First-principles data

DFT (r2SCAN) run on BiZr (space group Cmcm, orthorhombic) finished: E_form = -0.5 eV atom⁻¹
DFT (r2SCAN) run on Sc5CuIn3 (space group P63/mcm) finished: E_form = -0.4 eV atom⁻¹
DFT (r2SCAN) run on Fe2Co3Pt2 (space group C2/m) finished: E_form = -0.1 eV atom⁻¹
DFT (r2SCAN) run on MnLaBaH6 (space group F-43m, cubic) finished: E_form = -0.5 eV atom⁻¹
r2SCAN+U run on Tl2CuNiCl6 (space group I4/mmm) finished: E_form = -1.0 eV atom⁻¹
r2SCAN+U run on RaCrF6 (space group C2/m) finished: E_form = -3.3 eV atom⁻¹
DFT (r2SCAN) run on Bi2RhNi (space group P-3m1, trigonal) finished: E_form = -0.1 eV atom⁻¹
DFT (r2SCAN) run on In6AgSr (space group P4/mmm, tetragonal) finished: E_form = -0.3 eV atom⁻¹
DFT (r2SCAN) run on rhombohedral Y2Fe17N3 (space group R-3m) finished: E_form = -0.3 eV atom⁻¹
DFT (r2SCAN) run on W2Sc4Si3C3 (space group C2/c, monoclinic) finished: E_form = -0.6 eV atom⁻¹
r2SCAN+rVV10 run on U2VSe6 (space group C2/m) finished: E_form = -1.2 eV atom⁻¹
DFT (r2SCAN) run on CaCuP2O7 (space group P-1) finished: E_form = -2.4 eV atom⁻¹